| Formula | Space group | System | Method | Result | measured |
|---|---|---|---|---|---|
| YFeF₆ | C2/m | - | r2SCAN+rVV10 | computed energy gap 2.6 eV | - |
| Co₃Al | P-6m2 | (11-20) surface, 7.7 Å slab | WC | computed energy gap 0.0 eV | - |
| NiZnAs | P4/nmm | (001) surface, 11.0 Å slab | DFT (r2SCAN) | computed energy gap 0.0 eV | - |
| Nb₁₀Mo | C2/m | (001) surface, 18.5 Å slab | DFT (r2SCAN) | mean nearest-neighbour (NN) spacing 2.741 Å; distance between the top and bottom atomic planes of the slab 17.39 Å; smallest interatomic separation 2.531 Å | - |
| Co₄Ni | - | (110)-oriented slab, ~8 Å thick ({210} of the parent cubic lattice), outermost Co replaced by Fe | PBEsol+DMFT | computed energy gap 0.0 eV | - |
| YbPb₃ | Pm-3m | (111) surface, 11.1 Å slab | DFT (PBEsol) | computed energy gap 0.0 eV | bulk YbPb3 (L1_2, Pm-3m): band gap = 0 eV (a metal, no gap) |
| Cd₇ZnSe₅Te₃ | Pm | arsenic-on-selenium substitution (site 2 of 5), 1 of 10 replaced | DFT (PBEsol) | substitutional energy 1.7 eV | - |
| NiCN₂ | Cmcm | phosphorus-on-nitrogen substitution, 1 of 16 replaced | hybrid DFT (HSE06) | computed electronic gap between occupied and empty levels 1.907 eV; largest local magnetic moment (spin contribution) 1.626 Bohr magnetons | - |